DFT results

Calculations on an In atom (with a share of the trapped electrons; neighbours O at 2.03, 2.13, 2.44 and 2.56 Å; nearest metal In at 2.98 Å; 3.06 Å from the defect) at interstitial H (charge -1; as a hydroxyl; nearest metals Zn at 2.4 Å, Zn at 2.4 Å, Zn at 2.4 Å, Zn at 2.9 Å and Zn at 3.0 Å) in a-InGaZnO4 with LAK ΔSCF on r2SCAN geometries (remark: not checked against measurements; a learned potential made the glass; metals trap two of the electrons, and in HSE06 such forms are almost never as stable as charge +1; includes a lasting rearrangement of the glass; without the cell's charged background, about 0.2 eV higher per unit of positive charge) yield an EB(In 3d) − ⟨EB(In 3d, defect-free film)⟩ of -0.67 eV.